Simulation summary

## gaseous Se(OH)(OtBu)⁻, doublet, anion of: (tert-butoxo)(hydroxo)selenium
ωB97X-D3(BJ) results
ZPE: 3.739 eV

## bare monoclinic-phase HfO₂ (1̄11) substrate, surface Hf atom (bonded to 6 O, and to Cl of the adsorbate; 1.3 Å below the adsorbate-free surface's top heavy atom; one of 2 alike) beside reacted SiH3Cl (split into SiH3 (on O) and Cl (on Hf)), adsorption density 0.76 nm⁻²
r2SCAN+rVV10 results
remark: other products may be lower
shortest Hf–O bond length: 2.05 Å
maximum Hf–O bond length: 2.21 Å
length of the Hf-Cl bond to the adsorbed species: 2.54 Å

## hydroxylated (101) face of α-cristobalite SiO₂ with 4.9 OH nm⁻² present as single silanols, band of the C-C stretch of CH bonded to two C and Hf (the higher in wavenumber of 2 such; 4 modes per cell) at the reacting site after the step O-H* + HfCp2Me2 → O-Hf(C5H5)2Me* + CH4, 1.6 nm² surface cell
DFT-PBEsol results
remark: not checked against measurements; the product may have lower forms
integrated IR absorption intensity per cell, polarised along the surface normal: 1.6 km/mol

## one Ta atom on defect-free freestanding single-layer 1T-PtS₂
RPBE on r2SCAN+rVV10 geometries results
remark: the same calculation in r2SCAN+rVV10 missed its lab check; may not be converged; at its deepest site the atom has taken the place of one Pt, which it pushed off
E_b at the lowest-energy site, relative to the free atom (positive = bound): 7.13 eV

## reaction Ni(dmap)2* → Ni(CH3N(CH3)CH2C(CH3)O)(dmap)* + H* on Ni/Si-terminated NiSi(111) precovered with 3.9 I per nm², 1.54 nm² cell, dmap: 1-dimethylamino-2-propoxide
harmonic transition-state theory on r2SCAN+rVV10//rev-vdW-DF2 results
remark: the same calculation in rev-vdW-DF2 missed its lab check on clean surfaces' barriers; the saddle has no imaginary mode on a rigid slab; may be too fast, as any rise to the separated fragments isn't counted
decadic logarithm of the forward rate coefficient in s⁻¹ at 200 °C: -8.1
decadic logarithm of the forward rate coefficient in s⁻¹ at 300 °C: -4.2
decadic logarithm of the forward rate coefficient in s⁻¹ at 400 °C: -1.5

## 4H-CSi, beryllium substituting for carbon, 4H polytype, charge -1, spin 1/2, on the quasi-cubic site of C, about Cs symmetry, nucleus: Si with 3 C at 1.90 to 1.91 Å and 1 Be at 1.97 Å, 1.97 Å from the atom with the most spin, mean of 2 alike
DD-PBE0 on HSE06 geometries results
atomic spin population (Voronoi partitioning): 0.006 electrons

## otherwise H-covered diamond(001)-2×1, reaction F* + H* → HF(g) (recombinative desorption) at the two atoms of one dimer (C-F and C-H), 1.01 nm² supercell
r2SCAN+rVV10 results
remark: not checked against measurements
ΔE_rxn (separated products): 3.18 eV
ΔE(ads. products), pre-desorption reaction energy: 2.69 eV
energy needed to release the adsorbed product into the gas phase: 0.49 eV

## NTa₂ (P3̄m1, #164), free-standing [0001] nanowire (d = 0.65 nm), modeled as a periodic Ta₈N₄ cell of 12 atoms
DFT (r2SCAN) results
remark: magnetic here, unlike the bulk, perhaps spuriously; another spin state competes
density of states at the Fermi level: 0.246 states/(eV atom)

## HCN* dissociation to CH* + N* on N/Ir(111) with an initial coverage of 3.9 N atoms/nm², supercell area of 1.03 nm²
harmonic transition-state theory on RPBE//rev-vdW-DF2 results
remark: the barrier may be too high, as the path starts above the reactants' lowest state; the layer rearranges into a higher form than its reference, and a lower one may exist
decadic logarithm of the forward rate coefficient in s⁻¹ at 200 °C: -3.7
decadic logarithm of the forward rate coefficient in s⁻¹ at 300 °C: -1.0
decadic logarithm of the forward rate coefficient in s⁻¹ at 400 °C: 0.8
log₁₀(k_−1/s⁻¹), reverse step, per site with θ = 1 for each reacting adsorbate, T = 300 °C: -0.9

## a-In–Ga–Zn–O with cation ratio In:Ga:Zn = 1:2:1, O atom (bonded to 1 In, 1 Ga and 1 Zn at 1.81 to 2.11 Å) (the lower in coupling of 2 such), no defects, quench #7
HSE06 on r2SCAN geometries results
remark: such values missed their lab check; a learned potential made the glass
C_Q (e²qQ/h) of ¹⁷O: -3.79 MHz

## elementary step CH₃OH(ad) → CH₃O(ad) + H(ad) on acac-modified Rh(111) (ligand density 1.9 nm⁻²), 1.57 nm² cell, acac: acetylacetonate
r2SCAN+rVV10//rev-vdW-DF2 results
remark: not checked against measurements; the slab's lower magnetic state isn't used
energy of reaction with all species adsorbed separately: 0.14 eV

## Os (P6₃/mmc, #194), tensile axis ∥ [21̄1̄0], all other σ_ij = 0
DFT (r2SCAN) results
transverse strain perpendicular to the loading direction and to [0001] at 1% tensile strain: -0.2 %
transverse strain perpendicular to the loading direction and to [0001] at 2.5% tensile strain: -0.6 %
transverse strain perpendicular to the loading direction and to [0001] at 5% tensile strain: -1.2 %
transverse strain perpendicular to the loading direction and to [0001] at 7.5% tensile strain: -1.8 %
transverse strain perpendicular to the loading direction and to [0001] at 10% tensile strain: -2.5 %
transverse strain perpendicular to the loading direction and to [0001] at 12.5% tensile strain: -3.2 %